Computed values

With r2SCAN on HSE06 geometries, we obtain for a F interstitial defect neighboring a substitutional Pt impurity in elemental silicon (charge 0, spin 1/2, about Cs symmetry, nucleus: Si with 3 Si at 2.34 to 2.36 Å and 1 Pt at 2.35 Å, 2.35 Å from the atom with the most spin, mean of 2 alike) (remark: sensitive to the k-mesh; rough, as it's sensitive to the k-mesh; the isotropic part lacks core polarization) an isotropic ²⁹Si hyperfine coupling a of -87.0 MHz and an axial ²⁹Si hyperfine coupling b (A∥ = a + 2b) of -16.7 MHz.
Calculations on Ga on Si's site in beta-Si3N4 in P63/m (charge 0, spin 1/2, about Cs symmetry, nucleus: Si with 4 N at 1.72 to 1.77 Å, 1.77 Å from the atom with the most spin, mean of 2 alike) with DFT-HSE06 (remark: the isotropic part lacks core polarization) yield an isotropic ²⁹Si hyperfine coupling a of 25.5 MHz and an axial ²⁹Si hyperfine coupling b (A∥ = a + 2b) of 0.20 MHz.
Calculations on a vacant C site neighboring a substitutional Ti impurity at the Si site in 4H-carborundum in #186 (4H polytype, charge +1, spin 1/2, on the hexagonal site of C and the quasi-cubic site of Si, about Cs symmetry, nucleus: Si with 4 C at 1.89 to 1.91 Å, 3.37 Å from the atom with the most spin) with DD-PBE0 on HSE06 geometries (remark: the isotropic part lacks core polarization) yield an isotropic ²⁹Si hyperfine coupling a of -13.1 MHz and an axial ²⁹Si hyperfine coupling b (A∥ = a + 2b) of -0.77 MHz.
With r2SCAN on HSE06 geometries, we obtain for a substitutional B impurity at the Si site neighboring a substitutional As impurity at the Si site in alpha-quartz silicon dioxide (charge +1, spin 1/2, about C1 symmetry, nucleus: Si with 4 O at 1.60 to 1.65 Å, 3.32 Å from the atom with the most spin) (remark: HSE06, which gave the structure, may spread the hole too far; the isotropic part lacks core polarization) an isotropic ²⁹Si hyperfine coupling a of 13.9 MHz and an axial ²⁹Si hyperfine coupling b (A∥ = a + 2b) of -0.52 MHz.
With DFT-HSE06, we obtain for Cu on Si's site in Si2N2O in Cmc21 (charge -2, spin 1/2, about C1 symmetry, nucleus: Si with 1 O at 1.63 Å and 3 N at 1.65 to 1.74 Å, 2.98 Å from the atom with the most spin) (remark: the isotropic part lacks core polarization) an isotropic ²⁹Si hyperfine coupling a of 5.43 MHz and an axial ²⁹Si hyperfine coupling b (A∥ = a + 2b) of 0.47 MHz.
With r2SCAN on HSE06 geometries, we obtain for a F interstitial defect neighboring a vacant Ge site in zinc blende SiGe in #216 (an ordered alloy, charge -2, spin 1/2, about Cs symmetry, nucleus: Si with 4 Ge at 2.40 Å, 6.13 Å from the atom with the most spin, mean of 2 alike) (remark: the isotropic part lacks core polarization) an isotropic ²⁹Si hyperfine coupling a of -12.4 MHz and an axial ²⁹Si hyperfine coupling b (A∥ = a + 2b) of -1.21 MHz.